Simulation summary

Q: What does vdW-DF2 give for MeCHO adsorbed on bare θ-TaN(0001), ending in Ta (molecular adsorption, coverage 1.12 nm⁻²) (remark: the surface is metastable, as it has a lower form)?
A: The shortest bond from adsorbate O to surface Ta is 2.15 Å.

Task: estimate the HSE06 on r²SCAN+rVV10 geometries result for Ti-substituted Pca2₁ ZrO₂, 6.25% of cation sites ((111) thin film, 0% epitaxial strain, one Zr₃₀Ti₂O₆₄ SQS supercell, lowest unconstrained path found for ferroelectric switching of 32 f.u.) (remark: not checked against measurements).
Answer: energy barrier for polarization reversal 25.4 meV per formula unit

Task: estimate the ωB97M-V/SMD//B3LYP-D4 with 12 explicit outer waters result for the formation of [Fe(NO₂)(H₂O)₅]²⁺ from [Fe(H₂O)₆]³⁺ and NO₂⁻ in aqueous solution with release of H₂O (ligand, in any protonation state: nitrite) (remark: this method missed its lab check; the method's mean absolute error on like measurements is 1.8 log units).
Answer: common logarithm of the equilibrium binding constant at 25 °C 0.7 and standard free energy of reaction (ΔG°_r, 25 °C) -3.8 kJ/mol

Q: What does r²SCAN + spin-orbit coupling give for Lu₃Pt₄ (R3̄, rhombohedral) (after r2SCAN structural relaxation)?
A: The ⟨vF⟩ is 4.63 ×10⁵ m/s.

Task: estimate the PBEsol result for TiO₂ (anatase, 8 f.u. cell, 5 Hf in place of Ti) (single stress-free SQS cell, P2, axes as in undistorted anatase, a ≤ b, mechanically clamped monodomain at 0 K) (remark: the same calculation in r2SCAN+rVV10 missed its lab check).
Answer: εr along b between E = −1 and +1 MV/cm 24.1, induced polarization ΔPb at 1 MV/cm (E ∥ b, polarity with the weaker response) 2.04 μC/cm², energy storage density at 1 MV/cm along b, in the stiffer direction 1.02 J/cm³, induced polarization ΔP at E = 1 MV/cm in the more polarizable sense of b 2.05 μC/cm² and volumetric capacitive energy density at 1 MV cm⁻¹ along b, for the field sign giving the larger induced polarization 1.02 J/cm³

Task: estimate the transition-state theory on r²SCAN+rVV10 result for the reaction Si-Si + H2 → Si-H + H-Si of one molecule with one Si-Si bond in hydrogenated amorphous silicon carbide (SiC:H) with 42% H (modelled as Si40C44H60) (at one 2.28 Å bond picked as typical, with the attacked Si bonded to 2 C and 2 Si, and the leaving Si to 3 C and 1 Si at angles of 103°, 112° and 117° to the bond) (remark: not checked against measurements; the glass is a bond-switching model; other bonds change too; may be several orders of magnitude too high; leaves out any barrier to the bond's final parting; no tunnelling or back reaction).
Answer: log10(k/s⁻¹) at 25 °C, with the molecule already next to the bond -30.4 and common logarithm of the rate per bond in s⁻¹ at sorption equilibrium with 1 bar of gas at 25 °C -37.6

Task: estimate the r²SCAN+rVV10//rev-vdW-DF2 result for the reaction MoCp(CO)2* → Mo(CO)2* + (Cp)* on Mo(110) precovered with 11.4 O per nm² (slab area 1.75 × 10⁻¹⁴ cm² per cell) (remark: the same calculation in rev-vdW-DF2 missed its lab check on clean surfaces' barriers; the layer has a lower arrangement that the search missed; the barrier may be far too high, as the path may not begin at the reactant's lowest pose).
Answer: ETS − EIS, with the adsorbed reactant as initial state 4.32 eV

Task: estimate the r2SCAN result for an O atom (bonded to 1 Ga and 2 Zn; 3.93 Å from the defect) at interstitial H (charge -1; as H on metal; nearest metals Zn at 1.7 Å, Zn at 1.7 Å, Ga at 2.8 Å, Zn at 3.4 Å and Ga at 3.5 Å) in amorphous form of InGaZnO₄ (remark: not checked against measurements; a learned potential made the glass; usually not the lowest form at this charge; includes a lasting rearrangement of the glass; without the cell's charged background, about 0.2 eV higher per unit of positive charge; with the core hole its sign may differ).
Answer: initial-state O 1s core-level binding energy shift relative to the O average in the defect-free film -0.71 eV and ΔEB(O 1s, initial state) with respect to the same site in the defect-free cell -0.02 eV

Q: What does transition-state theory on rev-vdW-DF2//r²SCAN+rVV10 give for phenylphosphonic acid adsorbed on clean W(110) (surface cell area 1.13 nm², p = 10 Pa) (remark: this method missed its lab check on desorption)?
A: The log10(equilibrium coverage) of the molecularly adsorbed species at 250 °C, as a fraction of sites and with reactions neglected is 0.0.

Q: What does r²SCAN+rVV10//rev-vdW-DF2 give for SiH3 adsorbed on Co/Si-terminated CoSi(100) precovered with 8.5 Cl per nm² (1.17 nm² cell) (remark: the same calculation in rev-vdW-DF2 missed its lab check on clean surfaces; the surface itself rearranges; the slab's lower magnetic state isn't used)?
A: The formation energy relative to SiH₄(g) and H₂(g) is -0.06 eV and the E_ads − E_ads(clean surface), positive if weaker is 1.38 eV.

Task: estimate the harmonic transition-state theory on optB88-vdW//rev-vdW-DF2 result for the reaction SiH3OCH(CH3)2* → SiH2OCH(CH3)2* + H* on Si-terminated C54-TiSi2(111) (remark: the same calculation in rev-vdW-DF2 missed its lab check on barriers).
Answer: 200 °C forward rate constant, log10(k/s⁻¹) 11.2, 300 °C forward rate constant, log10(k/s⁻¹) 11.4, 400 °C forward rate constant, log10(k/s⁻¹) 11.6, log10 kb (s⁻¹ per site, unit coverages) at 300 °C 7.5 and log10 of the reaction probability per gas-surface collision at 300 °C -0.4

Task: estimate the HSE06 on r²SCAN geometries result for interstitial nitrogen atom at a 90° Shockley partial dislocation in Si (Fd3̄m, cubic) (Burgers vector 1/6⟨112⟩, line along ⟨110⟩, glide plane (111), core structure: glide set, with the double-period reconstruction, one defect per 15.4 Å of line) (remark: not checked against measurements).
Answer: equilibrium charge state q at the dislocation core for EF = E_VBM + Eg/2 0.00 e, most stable charge state in the bulk with the Fermi level at mid-gap 0.00 e, (+1/0) transition level above the bulk valence band maximum for the defect at the dislocation core 0.48 eV, charge transition level ε(+1/0) in the bulk, relative to the VBM 0.52 eV and charge transition level ε(0/-1) in the bulk, relative to the VBM 0.87 eV

Task: estimate the HSE06 + Boltzmann transport with a constant relaxation time result for ScAg₂ (I4/mmm, tetragonal) (after r2SCAN structural relaxation) (remark: the same calculation in r2SCAN missed its lab check on Hall coefficients for a constant mean free path; the mean Hall coefficient's sign depends on the scattering that is assumed).
Answer: low-field ordinary Hall constant at 295 K for a field applied along the a direction (positive if hole-like) -3.75 ×10⁻¹⁰ m³/C, ordinary Hall resistivity per unit field ρH/B at 295 K for weak B along c (negative for electron-like conduction) 1.24 ×10⁻¹⁰ m³/C and ordinary RH at 295 K (low-field limit, directional average, negative if electron-like) -2.09 ×10⁻¹⁰ m³/C

Task: estimate the LAK on r²SCAN geometries result for an O atom (bonded to 4 In at 2.13 to 2.27 Å) in amorphous oxide of In and Zn in the atomic ratio 2:1 (defect-free, melt-quenched sample 1) (remark: such values missed their lab check; a learned potential made the glass; the sign means little, as η is near 1).
Answer: ¹⁷O quadrupolar coupling constant C_Q -3.31 MHz

Task: estimate the ωB97M-V//ωB97X-D3(BJ) result for gaseous SiBr3 (name: tribromosilyl radical).
Answer: cation energy change on optimisation from the neutral molecule's geometry -1.13 eV and energy of the relaxed anion relative to the anion at the neutral geometry -0.96 eV

Q: What does scalar-relativistic CCSD(T) give for an isolated neutral Zn–La atom pair (lowest electronic state found, head-on collision, vs. center-of-mass energy) (remark: not checked against measurements; less sure, as one determinant describes the pair poorly)?
A: The turning-point distance for a collision energy of 1 eV is 2.336 Å and the turning-point distance for a collision energy of 3 eV is 2.081 Å.

Task: estimate the transition-state theory on rev-vdW-DF2//r²SCAN+rVV10 result for bis(tert-butylimido)bis(dimethylamido)molybdenum adsorbed on amorphous TiO₂ with 4.1 OH/nm² (surface cell area 1.46 nm², p = 10 Pa) (remark: not checked against measurements; one patch of a glass that a learned potential made).
Answer: log10(equilibrium coverage) of the molecularly adsorbed species at 250 °C, as a fraction of sites and with reactions neglected -8.6

Task: estimate the r²SCAN+rVV10//rev-vdW-DF2 result for scission of AlHBr* into AlBr* and H* on γ-TiAl(110) terminated by Al (remark: the same calculation in rev-vdW-DF2 missed its lab check; no saddle was found on the path; the slab's lower magnetic state isn't used).
Answer: energy barrier of the proposed pathway from the adsorbed reactant 0.09 eV

Task: estimate the HSE06 result for a missing O atom (V(O)) in monoclinic HfO₂ (at the O site with 3 Hf neighbors (average distance 2.08 Å), spin moment 1 μB in the +1 charge state and 0 μB in the 0 charge state, with the 0 charge state in a metastable structure) (remark: such values missed their lab check).
Answer: Franck–Condon relaxation energy in charge state +1 after a vertical transition from charge state 0 1.08 eV, Huang–Rhys S of the final charge state +1 after a vertical transition at the geometry of charge state 0 36, effective phonon frequency ħΩ for charge state +1 in the +1/0 configuration coordinate diagram 24 meV, Franck–Condon relaxation energy in charge state 0 after a vertical transition from charge state +1 1.00 eV, Huang–Rhys S of the final charge state 0 after a vertical transition at the geometry of charge state +1 35 and effective phonon frequency ħΩ for charge state 0 in the +1/0 configuration coordinate diagram 23 meV

Task: estimate the r2SCAN result for Na at an interstitial site (Naᵢ) in ordered Hf₀.₅Zr₀.₅O₂ (P2₁, monoclinic) (ordered phase of the alloy).
Answer: closest sodium–oxygen distance, charge state 0 2.00 Å

Q: What does LDA give for anatase TiO2 with 2 In for Ti and 1 O vacancy in 12 formula units (lowest arrangement found, stress-free, space group P1, the ideal anatase cell's axes a ≤ b) (remark: the same calculation in PBEsol on the r2SCAN+rVV10 structure missed its lab check)?
A: The electronic contribution to the permittivity along a is 6.01, the ion-clamped dielectric constant along b is 5.53 and the clamped-ion dielectric constant in the c direction is 5.58.

Task: estimate the rev-vdW-DF2 result for Mo(NH₂)I₄ bound to the (001) face of β-Mo₂N terminated by both molybdenum and nitrogen (remark: some starts fell apart, so it may be short-lived).
Answer: net QTAIM charge on the adsorbate -1.03 e, ΔWF on adsorption, 1.08 nm² per adsorbate 0.72 eV and wavenumber of the stiffest harmonic adsorbate mode 3388 1/cm

Task: estimate the scalar-relativistic PBE0 result for an isolated pair of neutral Nb and W atoms (lowest electronic state found, relative to the separate atoms) (remark: not checked against measurements).
Answer: potential energy of interaction with the atoms 0.35 Å apart 10172.1 eV, potential energy of interaction with the atoms 0.4 Å apart 6975.8 eV, potential energy of interaction with the atoms 0.45 Å apart 4888.6 eV, potential energy of interaction with the atoms 0.5 Å apart 3442.6 eV, potential energy of interaction with the atoms 0.6 Å apart 1813.2 eV and potential energy of interaction with the atoms 0.7 Å apart 1031.9 eV

Q: What does ωB97M-V//ωB97X-D3(BJ) give for gaseous GeF4(OH2) (name: aquatetrafluorogermanium) (remark: not checked against measurements; DFT may falsely share the charge between the ion's pieces)?
A: The adiabatic ionization energy (AIE) with the cation as a loose complex of fragments is 11.90 eV.